DFT results

vdW-DF2 gives orthorhombic CsHg₂Te₄Tl in I222, No. 23 (remark: doubtful: it includes the strain energy of another functional's geometry) an enthalpy of formation of -0.28 eV per atom.
DFT (PBEsol) gives trigonal Cd₂MgSSe₂ in P3m1, No. 156 an enthalpy of formation of -0.77 eV per atom.
rev-vdW-DF2 predicts that BaAuSbSe3 in P21/m (remark: doubtful: it includes the strain energy of another functional's geometry) has an enthalpy of formation of -0.78 eV per atom.
r2SCAN meta-GGA predicts that RbCuC2 in P4/mmm has an enthalpy of formation of 0.18 eV per atom.